Computed values

aqueous [TeOF2(OH)3]⁻, octahedral, singlet by B3LYP-D4/C-PCM with no outer waters → tellurium–fluorine bond length 1.995 Å, bond distance between tellurium and the oxo oxygen 1.837 Å, shortest Te–O(hydroxo) bond distance 1.968 Å, maximum Te–OH bond distance 1.983 Å